Relaxed structures from a DFT study of these cases:
- the reaction Ga(Me2amd)2* + F* + H(Me2amd)(g) → Ga(Me2amd)3* + HF(g) (Me2amd = N,N'-dimethylacetamidinate) at a top Ga atom (originally bonded to 3 N and 3 F) on GaN(0001), with three F for every four top Ga atoms
- a top Ga atom (originally bonded to 3 N and 3 F) carrying 2 Me2amd (the surface has 2 F fewer; Me2amd = N,N'-dimethylacetamidinate) on GaN(0001), with three F for every four top Ga atoms
- a top Ga atom (originally bonded to 3 N and 3 F) carrying 3 Me2amd (the surface has 3 F fewer; Me2amd = N,N'-dimethylacetamidinate) on GaN(0001), with three F for every four top Ga atoms

They can include metastable forms and reference structures, such as a clean host or a free molecule. Learned potentials proposed many of the starting structures, and made any amorphous part.

A slab (C12F9Ga64H39N70), relaxed in r2SCAN+rVV10 with the first 76 atoms held:
194
Lattice="12.7081 0 0 -6.3541 11.0056 0 0 0 30" pbc="T T F"
H 1.577 0.924 6
H 4.777 0.924 6
H 7.931 0.924 6
H 11.131 0.924 6
H 0 3.655 6
H 6.354 3.655 6
H -1.6 6.427 6
H 1.6 6.427 6
H 4.754 6.427 6
H 7.954 6.427 6
H -3.177 9.158 6
H 3.177 9.158 6
N 1.592 0.915 7.02
N 4.763 0.915 7.02
N 7.946 0.915 7.02
N 11.117 0.915 7.02
N 0 3.672 7.02
N 3.177 3.668 6.953
N 6.354 3.672 7.02
N 9.531 3.668 6.953
N -1.585 6.418 7.02
N 1.586 6.418 7.02
N 4.769 6.418 7.02
N 7.94 6.418 7.02
N -3.177 9.175 7.02
N 0 9.171 6.953
N 3.177 9.175 7.02
N 6.354 9.171 6.953
Ga 0 1.834 7.64
Ga 6.354 1.834 7.64
Ga 3.177 1.913 7.603
Ga 9.531 1.913 7.603
Ga -1.657 4.546 7.603
Ga 1.657 4.546 7.603
Ga 4.697 4.546 7.603
Ga 8.011 4.546 7.603
Ga -3.177 7.337 7.64
Ga 3.177 7.337 7.64
Ga 0 7.416 7.603
Ga 6.354 7.416 7.603
Ga -4.834 10.049 7.603
Ga -1.52 10.049 7.603
Ga 1.52 10.049 7.603
Ga 4.834 10.049 7.603
N 0 1.834 9.559
N 3.177 1.834 9.559
N 6.354 1.834 9.559
N 9.531 1.834 9.559
N -1.589 4.586 9.559
N 1.589 4.586 9.559
N 4.766 4.586 9.559
N 7.943 4.586 9.559
N -3.177 7.337 9.559
N 0 7.337 9.559
N 3.177 7.337 9.559
N 6.354 7.337 9.559
N -4.766 10.088 9.559
N -1.589 10.088 9.559
N 1.589 10.088 9.559
N 4.766 10.088 9.559
Ga 1.589 0.917 10.197
Ga 4.766 0.917 10.197
Ga 7.943 0.917 10.197
Ga 11.12 0.917 10.197
Ga 0 3.668 10.197
Ga 3.177 3.668 10.197
Ga 6.354 3.668 10.197
Ga 9.531 3.668 10.197
Ga -1.589 6.42 10.197
Ga 1.588 6.42 10.197
Ga 4.765 6.42 10.197
Ga 7.943 6.42 10.197
Ga -3.177 9.171 10.197
Ga 0 9.171 10.197
Ga 3.177 9.171 10.197
Ga 6.354 9.171 10.197
N 4.766 0.919 12.138
N 7.943 0.914 12.137
N 11.125 0.917 12.128
N -0.003 3.675 12.134
N 6.362 3.671 12.12
N 9.542 3.686 12.143
N -1.599 6.412 12.144
N 1.588 6.408 12.13
N 4.771 6.429 12.146
N 7.942 6.422 12.138
N -0.002 9.165 12.144
N 3.176 9.162 12.123
N 6.363 9.179 12.141
N 1.602 0.913 12.16
N 3.179 3.654 12.15
N -3.211 9.177 12.15
Ga 6.35 1.847 12.748
Ga 9.541 1.846 12.719
Ga -1.611 10.083 12.746
Ga 0.01 1.841 12.765
Ga 3.186 1.828 12.826
Ga -1.574 4.585 12.823
Ga 1.589 4.578 12.803
Ga 4.77 4.579 12.752
Ga 7.944 4.588 12.775
Ga -3.182 7.34 12.783
Ga 0.004 7.315 12.752
Ga 3.154 7.358 12.838
Ga 6.365 7.363 12.767
Ga 1.621 10.063 12.815
Ga 4.751 10.062 12.832
Ga -4.799 10.101 12.866
N 0.004 1.868 14.689
N 6.357 1.889 14.69
N 9.521 1.852 14.689
N 1.572 4.534 14.738
N 4.809 4.563 14.707
N 7.949 4.588 14.707
N 3.152 7.233 14.72
N -3.194 7.332 14.715
N 0.001 7.325 14.714
N -1.646 10.065 14.694
N 1.503 10.128 14.741
N 4.817 10.132 14.696
N 3.229 1.815 14.801
N -1.575 4.59 14.804
N 6.36 7.362 14.761
N -4.801 10.114 14.887
Ga 4.734 6.424 15.045
Ga 7.926 0.908 15.065
Ga 11.12 0.895 15.132
Ga -0.014 9.177 15.076
Ga 4.842 0.881 15.348
Ga 9.517 3.675 15.349
Ga 1.612 6.401 15.334
Ga 7.95 6.408 15.33
Ga 1.557 0.994 15.43
Ga 0.009 3.64 15.43
Ga 3.199 3.69 15.356
Ga 6.381 3.687 15.38
Ga -1.596 6.451 15.37
Ga -3.2 9.146 15.368
Ga 6.226 9.202 15.425
F 5.531 0.496 16.976
F 11.19 1.01 17.036
F 9.405 3.424 17.105
F 6.326 3.62 17.147
F 3.347 3.894 17.127
F 1.519 6.251 17.117
F 7.849 6.304 17.107
F -1.533 6.737 17.113
F -3.061 9.1 17.141
N 1.603 1.521 17.315
N 0.13 3.356 17.341
H 5.747 6.443 17.439
H 3.088 0.037 17.479
H 3.919 6.315 17.543
N 5.785 9.166 17.502
H -1.544 4.561 17.684
C 4.708 8.299 17.818
H 1.644 8.603 17.761
C 1.037 2.578 17.916
C 4.827 6.818 17.897
C 2.754 0.927 18.004
H 3.59 1.627 18.07
H 7.442 7.935 18.138
N 3.657 8.976 18.14
C -0.653 4.244 18.208
H -5.003 9.671 18.196
Ga 4.536 10.706 18.299
H 7.56 0.764 18.385
C 6.972 8.889 18.367
H -0.095 5.139 18.485
H 8.243 2.372 18.623
C 2.369 8.486 18.568
H 2.387 7.434 18.837
H 4.911 6.522 18.95
H 2.496 0.595 19.013
C 8.158 1.377 19.064
H -0.993 3.704 19.094
N 9.455 0.758 19.249
C 1.485 2.897 19.317
H 2.572 2.958 19.319
H 6.667 8.905 19.419
H 2.043 9.101 19.408
H 1.091 3.847 19.652
N 11.469 0.343 20.036
H 7.6 1.439 20.002
H 1.187 2.116 20.018
C 10.276 0.948 20.252
H -5.655 10.895 20.625
C 12.448 0.139 21.075
C 9.995 1.741 21.481
H 8.991 2.156 21.46
H 10.71 2.562 21.557
H -0.116 1.042 21.677
H 5.826 10.327 21.757
H 10.113 1.122 22.372
